H-decorated P_Si near the interface of SiO2 on Si(001), interface model 3, 7.7 Å deep in Si, measured from interface 1 by HSE06 (remark: one site in one model; a metastable level; the passivant doesn't stay bonded at the defect; its depth differs with its charge; this method missed its lab check) → transition level above valence band of Si (+2/+1) 0.41 eV
AlCl3(ads) → AlCl2(ads) + Cl(ads) over Cp-precovered (3.7 per nm²) Al/Ni-terminated NiAl(110), in-plane cell area 1.64 nm² by r2SCAN+rVV10//rev-vdW-DF2 (remark: the same calculation in rev-vdW-DF2 missed its lab check on clean surfaces' barriers; the saddle has no imaginary mode on a rigid slab; any barrier to entering the layer is left out) → energy of the transition state relative to the gas-phase reactant -0.23 eV
Ti_6 supported on CH3-passivated Si(111), every top-layer Si atom capped by a single CH3, lowest-energy structure found, unreacted with the surface by GGA-PBEsol (remark: the same calculation in r2SCAN+rVV10 missed its lab check; may include a change of the surface itself; includes a change of depth between the clusters; rests on an intact structure that is metastable against reacting with the surface) → energy to split into adsorbed clusters of 4 and 2 atoms 2.81 eV
a-SiO2 with 1.4 free OH/nm², one impact of a neutral 50 eV Ar atom, 30° off-normal incidence, trajectory 1.65 Å from O 0.6 Å beneath the top and 1.90 Å from Si 1.2 Å beneath the top, 0 K substrate, depths referenced to the uppermost host atom, positive downward, negative above it by r2SCAN molecular dynamics (remark: one trajectory, not a mean; a learned potential made the glass) → kinetic energy of the projectile (at 0.8 fs) 50.02 eV, kinetic energy of the projectile (at 5 fs) 49.91 eV, kinetic energy of the projectile (at 9.2 fs) 49.21 eV, kinetic energy of the projectile (at 13.5 fs) 46.93 eV, kinetic energy of the projectile (at 17.8 fs) 44.55 eV, kinetic energy of the projectile (at 22.3 fs) 44.17 eV
wurtzite CdSe in P63mc, Rh on Cd's site by DD-RSH-CAM → distance from the Rh atom to its nearest neighbour, Se (charge +1) 2.44 Å, displacement of the Rh atom from the lattice site (charge +1) 0.02 Å, distance from the Rh atom to its nearest neighbour, Se (charge 0) 2.54 Å, displacement of the Rh atom from the lattice site (charge 0) 0.02 Å
Os-Al compound Os2Al3 in I4/mmm, V_{Al}–O_{i} pair, Al vacancy at Wyckoff 2a by RPBE + defect scattering theory (remark: not checked against measurements; only metastable, as the same atoms are lower as a pair) → residual resistivity in the dilute limit (averaged over directions) 63.0 μΩ cm per at.%
the reaction Hf(NH2)(HF)F* → Hf(NH2)F* + HF* on Hf/N-terminated HfN(100) by harmonic transition-state theory on optB88-vdW//rev-vdW-DF2 (remark: the same calculation in rev-vdW-DF2 missed its lab check on barriers; freeing the products takes more than this barrier; a reactant or product has no intact minimum) → log10 of the forward rate constant in s⁻¹ (200 °C) 10.2, log10 of the forward rate constant in s⁻¹ (300 °C) 10.6, log10 of the forward rate constant in s⁻¹ (400 °C) 11.0
inward migration of atomic sulfur at the (100) surface of copper, 1.7 sulfur atoms per square nanometre, from its most stable site on the surface to its most stable site 2.15 to 4.3 Å down by rev-vdW-DF2 + harmonic transition-state theory (remark: not checked against measurements; the saddle leads to a state with a displaced host atom) → log10 of the rate constant in s⁻¹ (200 °C) -32.8, log10 of the rate constant in s⁻¹ (300 °C) -24.9, log10 of the rate constant in s⁻¹ (400 °C) -19.3
rutile SnO2 in P42/mnm, F on O's site next to Ga on Sn's site, charge +1, spin 1/2, about Cs symmetry by r2SCAN on HSE06 geometries → net spin on all the F atoms 0.00 electrons, net spin on all the Ga atoms -0.01 electrons, net spin on all the O atoms 1.03 electrons, net spin on all the Sn atoms -0.02 electrons
monoclinic ZrO2 in P21/c, C on O's site next to Sc on Zr's site, charge 0, spin 1/2, on the O site with 3 Zr at a mean 2.09 Å, about C1 symmetry, nucleus: Zr with 6 O at 2.04 to 2.34 Å and 1 C at 2.41 Å, 2.41 Å from the atom with the most spin by r2SCAN on HSE06 geometries (remark: this charge is never the stable one) → quadrupole coupling eQVzz/h of ⁹¹Zr -29.9 MHz, net spin on the atom (in its Voronoi cell) 0.040 electrons
a shorted capacitor of tetragonal (P4mm) BaTiO3 (001) between VN(001) electrodes, 16 cation planes thick, ending in TiO2 below and BaO above, rock-salt VN strained to fit the film, abrupt single-domain model by r2SCAN+rVV10 (remark: not checked against measurements) → lower principal strain of the electrode to fit the film (positive if tensile) -3.2 %, higher principal strain of the electrode to fit the film (positive if tensile) -3.2 %
TaN in Fm-3m, free-standing 0.42 nm diameter [110] nanowire, 4 atoms per repeat, as Ta2N2 by RPBE on rescaled r2SCAN geometries (remark: not checked against measurements) → excess energy over the bulk crystal (0 K) 1.376 eV/atom, excess energy per nominal surface area (0 K) 2.12 J/m²
amorphous In-Ga oxide (In:Ga = 1:5), O atom (bonded to 2 Ga; 2.94 Å from the defect) at an O vacancy (charge 0; the missing O was bonded to 1 In and 2 Ga; nearest metals Ga at 1.3 Å, Ga at 1.4 Å, In at 2.6 Å, Ga at 3.3 Å and In at 3.7 Å) by HSE06 on r2SCAN geometries (remark: such values missed their lab check; a learned potential made the glass) → quadrupole coupling C_Q of ¹⁷O -7.30 MHz
niobium nitride (Nb4N3) in I4/mmm, interstitial vanadium diffusion by r²SCAN → Bader charge of V (at the transition state) 0.73 e, magnetic moment of V (at the transition state) 0 μB, relaxation volume (at the transition state) 22.6 Å³, shortest V-N distance (at the transition state) 1.87 Å, shortest V-Nb distance (at the transition state) 2.22 Å
initially bare GaN(10-10), after adsorbing 4.1 Cl per nm², reaction HCl(g) → Cl(surface) + 1/2 H2(g), 0.99 nm² cell by RPBE//r2SCAN+rVV10 (remark: not checked against measurements) → mean reaction energy (from zero up to this coverage) -0.19 eV
amorphous In-Ga-Zn oxide (In:Ga:Zn = 2:3:1), Ga atom (bonded to 5 O at 1.89 to 1.98 Å), defect-free, quenched sample 8 by LAK on r2SCAN geometries (remark: such values missed their lab check; a learned potential made the glass) → quadrupole coupling C_Q of ⁷¹Ga 21.9 MHz